Calculated properties

[r²SCAN+rVV10] In5CoYb in #123, neutral cobalt vacancy (V_Co), 28-atom cell, chemical potentials of the pure elements: formation enthalpy = 0.25 eV
[MACE-MPA-0 (machine-learned potential)] NbVCo2Ge2 in Pm, neutral Nb-on-V antisite (site 2 of 4), 48-atom cell, from the pure elements: formation enthalpy = -0.31 eV
[PBEsol] PdAl6Ge2 in P31m, neutral Al vacancy (12-fold site), 27-atom cell, from the pure elements: formation enthalpy = 0.39 eV
[r²SCAN+rVV10] La2MnZnN in P4/mmm, neutral Zn vacancy, 30-atom cell, from the pure elements (remark: doubtful: it includes the strain energy of another functional's geometry): formation enthalpy = 1.15 eV
[LDA] cubic antiperovskite Na3TeH, neutral tellurium vacancy (V_Te), 40-atom cell, chemical potentials of the pure elements: formation enthalpy = 3.99 eV
[PBEsol] Cu6Mg6Ca in #12, neutral magnesium vacancy (V_Mg) (site 3 of 3), 26-atom cell, chemical potentials of the pure elements: formation enthalpy = 1.07 eV
[HSE06+D3(BJ)] ordered WVS3.5Se0.5 in #8, neutral vanadium vacancy (Vac_V) (site 1 of 2), 24-atom cell, chemical potentials of the pure elements (remark: doubtful: it includes the strain energy of another functional's geometry): formation enthalpy = 5.70 eV
[r2SCAN] ordered ZnS0.25Se0.75 in #156, neutral zinc-on-sulfur antisite defect (Zn_S), 32-atom cell, chemical potentials of the pure elements: formation enthalpy = 4.83 eV
[r²SCAN+SOC] PtSrBa in #156, neutral strontium vacancy (V_Sr), 27-atom cell, chemical potentials of the pure elements (remark: doubtful: it includes the strain energy of another functional's geometry): formation enthalpy = 2.53 eV
[MS0] Ga2SSe2 in #8, neutral selenium vacancy (V_Se) (3-fold site), 30-atom cell, chemical potentials of the pure elements (remark: doubtful: it includes the strain energy of another functional's geometry): formation enthalpy = 2.91 eV
[PET-MAD-S 1.6 (machine-learned potential)] Sc5Sb4Se in #71, neutral antimony-on-scandium antisite defect (Sb_Sc) (site 2 of 3), 30-atom cell, chemical potentials of the pure elements: formation enthalpy = 3.61 eV
[r²SCAN+D4] GaZn3O4 in #121, neutral gallium-on-zinc antisite defect (Ga_Zn) (site 1 of 2), 32-atom cell, chemical potentials of the pure elements: formation enthalpy = 0.97 eV
[r²SCAN+D3(BJ)] ordered NbS0.5Se1.5 in #187, neutral nitrogen at an interstitial site (N_i), 36-atom cell, chemical potentials of the pure elements: formation enthalpy = 0.90 eV
[r²SCAN+D3(BJ)] K2CuBr3 in Pnma, neutral K vacancy (7-fold site), 48-atom cell, from the pure elements (remark: doubtful: it includes the strain energy of another functional's geometry): formation enthalpy = 3.68 eV
[r²SCAN+D3(BJ)-ATM] ordered GaTe0.25S0.75 in #156, neutral tellurium-on-sulfur antisite defect (Te_S) (site 1 of 3), 32-atom cell, chemical potentials of the pure elements: formation enthalpy = 0.91 eV
[SCAN+rVV10] CaC6 in #194, neutral calcium vacancy (V_Ca), supercell of 42 atoms, under calcium-rich conditions (remark: doubtful: it includes the strain energy of another functional's geometry): formation enthalpy = 0.94 eV
[HSE06] Cd8S5Te3 in Cm, neutral S vacancy (site 2 of 5), 32-atom cell, from the pure elements: formation enthalpy = 2.99 eV
[vdW-DF-cx] ZnBa2Se3 in #62, neutral selenium self-interstitial (Se_i), 48-atom cell, chemical potentials of the pure elements (remark: doubtful: it includes the strain energy of another functional's geometry): formation enthalpy = 1.08 eV
[r2SCAN] Al2GaSc4N7 in #8, neutral scandium vacancy (V_Sc) (site 1 of 4), 28-atom cell, chemical potentials of the pure elements: formation enthalpy = 10.04 eV
[r²SCAN+D4] demicheleite-(Cl) (BiSCl), neutral argon at an interstitial site (Ar_i), 24-atom cell, chemical potentials of the pure elements (remark: doubtful: it includes the strain energy of another functional's geometry): formation enthalpy = 1.89 eV
[r2SCAN] CuBi3O6 in P2/m, neutral Cu vacancy, 40-atom cell, from the pure elements: formation enthalpy = 3.10 eV
[rev-vdW-DF2] ordered Ta0.5Nb0.5MoS4 in #25, neutral tantalum-on-molybdenum antisite defect (Ta_Mo) (site 2 of 2), 24-atom cell, chemical potentials of the pure elements (remark: doubtful: it includes the strain energy of another functional's geometry): formation enthalpy = -0.92 eV
[MACE-MPA-0 (machine-learned potential)] Al4GaIn2As7 in #160, neutral gallium self-interstitial (Ga_i), 42-atom cell, chemical potentials of the pure elements: formation enthalpy = 2.17 eV
[HSE06] ZnAg14Au in #38, neutral zinc-on-silver antisite defect (Zn_Ag) (site 1 of 7), 32-atom cell, chemical potentials of the pure elements (remark: doubtful: it includes the strain energy of another functional's geometry): formation enthalpy = -0.20 eV